According to RPBE on r2SCAN geometries, osmium replacing titanium in orthorhombic TiSi (Pnma, orthorhombic) (remark: not checked against measurements) has an Os impurity formation energy, referenced to bulk Os and bulk Ti of 2.04 eV.
At the ωB97M-V/C-PCM//B3LYP-D4 level, the aqueous cleavage of the Si-N bond of Si(CH2SiH3)(OH)2-NHSiH3 (a cluster model of SiCN) by F⁻ with NH4⁺ (3 further explicit waters, etchant at 1 mol/L, its parts already together, associative path) (remark: this method missed its lab check) shows a relative Gibbs energy of the post-reaction complex (25 °C, separated reactants as zero) of -2.5 kJ/mol.
At the rev-vdW-DF2 on r2SCAN+rVV10 geometries level, the reaction Hf-O + H2S → Hf-SH + H-O of one molecule with one Hf-O bond in a-HfSiO4 (lowest value found among bonds of this type) (remark: the same calculation in r2SCAN+rVV10 missed its lab check on reaction energies; a learned potential made the glass; the search is unsure in glasses with a metal; the attacked bond doesn't fully break) shows an overall reaction energy from the free gas molecule and guest-free glass to the product (negative if downhill) of -0.87 eV.
At the HSE06-D3(BJ)//r2SCAN+rVV10 level, the reaction GeH3* + H* → GeH2* + H2(g) (elimination from an adsorbed fragment; the group's H leaves with the other site's H) at two bonded surface atoms (Ge-GeH3 and Ge-H) on otherwise H-covered Ge(110) (1.36 nm² cell) (remark: not checked against measurements; other bonds change too) shows a reverse activation energy from the adsorbed products of 0.39 eV.
At the r2SCAN level, boron at an interstitial site in hexagonal AlTi2N (P63/mmc, hexagonal) (most stable position, B coordination: 3 Al + 6 Ti) shows a Bader charge on B of -2.70 e and a B Bader volume of 19.4 Å³.
At the r2SCAN with HSE06 band edges level, erbium replacing aluminum in cubic Al3InAs4 (P-43m, cubic) (ordered structure, atoms exchanged with the bulk elements) (remark: the guest's 4f shell is frozen; not checked against measurements) shows a formation energy for E_F in the middle of the band gap of -0.50 eV and a stable charge state q at midgap E_F of 0.00 e.
According to r2SCAN, an In atom (bonded to 5 O; 3.66 Å from the defect) at an O vacancy holding one H (charge -1; as H on metal; the missing O was bonded to 2 Ga; nearest metals Ga at 1.4 Å, Ga at 1.7 Å, Ga at 2.6 Å, In at 2.9 Å and In at 3.5 Å) in non-crystalline In-Ga oxide of metal composition In:Ga = 1:2 (remark: such values missed their lab check, which had only other elements; a learned potential made the glass; metals trap two of the electrons, and in HSE06 such forms are almost never as stable as charge +1) has a C_Q(¹¹⁵In) of -195 MHz and an EFG asymmetry parameter η of 0.56.
At the PBE0-D3(BJ)//ωB97X-D3(BJ) level, the product complex of the vapor-phase ligand redistribution WH3Cl3 + SiH4 → WH4Cl2 + SiH3Cl (spin-zero state) (remark: not checked against measurements) shows a H − H(separated reactants) at 298 K of 15.9 kJ/mol.